Crystal & System & Theory & Remark & Bader partial charge on the reacting Cu atom in the transition-state structure [e] & Bader partial charge on the reacting O atom in the transition-state structure [e] & Bader partial charge on the reacting Hf atom in the transition-state structure [e] & Bader partial charge on the reacting N atom in the transition-state structure [e] \\
\hline
bare (111) face of copper & reaction [C3H7O]* + HfCp(NMe2)3 → NMe2* + [C3H7O]Hf(C5H5)(NMe2)2 (HfCp(NMe2)3 = (cyclopentadienyl)tris(dimethylamido)hafnium) at a full inhibitor layer of isopropanol (bound by iPrOH → C3H7O* + ½ H2; 3.4 per nm²), slab cell with a surface area of 1.48 nm² & r2SCAN+rVV10 & an unconfirmed saddle & 0.13 & -1.24 & 2.46 & -1.14 \\